DFT results

Calculations on SnPbSeTe [P4/nmm, No. 129] (-1.5% equibiaxial strain in (001)) with r²SCAN+rVV10 yield an average volume per atom of 29.5 A^3/atom.

With optPBE-vdW, we obtain for ZrNiGe [P4/nmm, No. 129] an average volume per atom of 16.2 A^3/atom.

With PBEsol, we obtain for ZnCuAl₄O₈ [F4̄3m, No. 216] an average volume per atom of 9.5 A^3/atom.

With PBEsol, we obtain for TaVO₄ [Pmc2₁, No. 26] an average volume per atom of 12.0 A^3/atom.

Calculations on TaMo₄Se₁₀ [P1, No. 1] (external pressure of 1.5 GPa) with GFN1-xTB (tight binding) yield an average volume per atom of 18.9 A^3/atom.

Calculations on TaAl₈ [I4/mmm, No. 139] with PBEsol yield an average volume per atom of 16.1 A^3/atom.

Calculations on Cu₃In₄Sn [P4mm, No. 99] with r²SCAN yield an average volume per atom of 19.7 A^3/atom.

Calculations on ordered ZnP₀.₅As₁.₅ [Cmc2₁, No. 36] with r²SCAN yield an average volume per atom of 21.6 A^3/atom.